Calculations on rhombohedral AlGaO2 (space group R-3m, rhombohedral) with DFT (r2SCAN) yield a bulk modulus of 177 GPa.

With DFT (r2SCAN), we obtain for the (100) face of tetragonal BeLi2SiSe4 (space group I-4, tetragonal) an ionization energy of 6.2 eV.

Calculations on tetragonal Zn2GeSiP4 (space group I-4, tetragonal) with DFT (r2SCAN) yield a bulk modulus of 89 GPa.

Calculations on tetragonal AlCo4LaO3N (space group P4mm, tetragonal) (elements: metals) with DFT (r2SCAN) (remark: another defect is cheaper) yield an energy of the cheapest swap of two unlike atoms of 3.04 eV.

Calculations on the (103) face of tetragonal Pb3Y2O2 (space group I4/mmm, tetragonal) with DFT (r2SCAN) yield a surface energy of 0.6 J/m².

Calculations on monoclinic Er2Rb3SbS6 (space group C2/m, monoclinic) with DFT (r2SCAN) yield a shear modulus of 28 GPa and a Young's modulus of 71 GPa.

Calculations on monoclinic V2ScSr2O9 (space group P21/m, monoclinic) with r2SCAN+U yield a bulk modulus of 68 GPa.

With DFT (r2SCAN), we obtain for orthorhombic ThLaGe2 (space group Cmcm, orthorhombic) a formation energy of -0.9 eV per atom.

When AlZr3C2 (P63/mmc) is measured, the density is 5.77 g/cm³ (theoretical density from lattice parameters). Calculations on AlZr3C2 MAX phase with DFT (r2SCAN) yield a density of 5.61 g/cm³, an energy above competing phases of 18 meV/atom, a cohesive energy of 6.84 eV/atom and a states at Fermi level of 0.26 per eV per atom.

Calculations on the (001) face of orthorhombic SnCdPtPd (space group Cmcm, orthorhombic) with DFT (PBEsol) yield a surface energy of 1.1 J/m².

With r2SCAN+rVV10, against HSE06's band edges, we obtain for B replacing C (B_C) in trigonal GeSi11C12 (space group P31m, trigonal) a defect's acceptor level, above the valence-band top of 0.61 eV and a defect's deepest level, from the nearer band edge of 0.61 eV.

Calculations on rhombohedral MgPb3S4 (space group R-3m, rhombohedral) with r2SCAN+rVV10 yield a calculated least direct gap of 0.96 eV.